DFT results

Within HSE06, Ti6C (space group P-31m) is found to have a DOS near EF (about ±0.2 eV) of 0.308 states/eV per atom.

Within optB88-vdW, Hf3Ru2Cu (space group P4/mmm) is found to have a DOS near EF (about ±0.2 eV) of 0.531 states/eV per atom.

Within r²SCAN, GaRh2Ba2 (space group R-3m) is found to have a DOS near EF (about ±0.2 eV) of 0.553 states/eV per atom.

Pt2NbSe3Te3 (space group P3m1) was studied in LDA, where its DOS near EF (about ±0.2 eV) equals 0.436 states/eV per atom.